Task: estimate the r²SCAN result for Ca5Au2Bi (I4/mcm).
Answer: elastic constant (C11) 64.7 GPa, elastic constant (C12) 23.3 GPa, elastic constant (C13) 28.9 GPa, elastic constant (C33) 44.1 GPa, elastic constant (C44) 22.2 GPa and elastic constant (C66) 19.7 GPa

Q: What does r²SCAN give for YAg7Al5 intermetallic (Imm2)?
A: The elastic constant (C44) is 38.4 GPa, the elastic constant (C55) is 32.6 GPa and the elastic constant (C66) is 34.0 GPa.

Q: What does r²SCAN give for Rb4GeO4 (P21/c)?
A: The elastic constant (C44) is 7.9 GPa, the elastic constant (C55) is 15.7 GPa, the elastic constant (C66) is 6.6 GPa, the elastic constant (C15) is -1.5 GPa, the elastic constant (C25) is -0.7 GPa and the elastic constant (C35) is -1.9 GPa.

Q: What does r²SCAN give for Sr2Mg3AlSn4 intermetallic (P-4m2)?
A: The elastic constant (C11) is 51.1 GPa, the elastic constant (C12) is 49.8 GPa, the elastic constant (C13) is 24.5 GPa, the elastic constant (C33) is 86.6 GPa, the elastic constant (C44) is 21.8 GPa and the elastic constant (C66) is 14.9 GPa.

Q: What does r²SCAN give for LaRuZn11 (C2/m)?
A: The elastic constant (C11) is 164 GPa, the elastic constant (C12) is 60.3 GPa, the elastic constant (C13) is 61.0 GPa, the elastic constant (C22) is 161 GPa, the elastic constant (C23) is 74.7 GPa and the elastic constant (C33) is 149 GPa.

Q: What does r²SCAN give for PtCuZn4 intermetallic (C2/m)?
A: The elastic constant (C11) is 185 GPa, the elastic constant (C12) is 131 GPa, the elastic constant (C13) is 99.0 GPa, the elastic constant (C22) is 158 GPa, the elastic constant (C23) is 130 GPa and the elastic constant (C33) is 185 GPa.

Task: estimate the r²SCAN result for Sc3ZrRu4 intermetallic (R-3m).
Answer: elastic constant (C11) 251 GPa, elastic constant (C12) 111 GPa, elastic constant (C13) 127 GPa, elastic constant (C33) 236 GPa, elastic constant (C44) 85.0 GPa and elastic constant (C14) 23.0 GPa

Task: estimate the r²SCAN+rVV10 result for Ag2HgGeTeSe3 (Cm).
Answer: elastic constant (C11) 71.4 GPa, elastic constant (C12) 23.2 GPa, elastic constant (C13) 38.7 GPa, elastic constant (C22) 50.2 GPa, elastic constant (C23) 27.9 GPa and elastic constant (C33) 47.9 GPa

Q: What does r²SCAN give for Ag(BF4)F (P4/n)?
A: The elastic constant (C16) is -1.2 GPa.

Q: What does r²SCAN give for Sc4Pd2CuAg (R-3m)?
A: The elastic constant (C11) is 155 GPa, the elastic constant (C12) is 85.7 GPa, the elastic constant (C13) is 80.2 GPa, the elastic constant (C33) is 159 GPa, the elastic constant (C44) is 32.1 GPa and the elastic constant (C14) is -4.8 GPa.

Q: What does r²SCAN give for Sc2Zr3Ru2 intermetallic (C2/m)?
A: The elastic constant (C46) is 3.5 GPa.

Q: What does r²SCAN give for YAu4Si2 (Cmmm)?
A: The elastic constant (C44) is 45.4 GPa, the elastic constant (C55) is 16.6 GPa and the elastic constant (C66) is 40.5 GPa.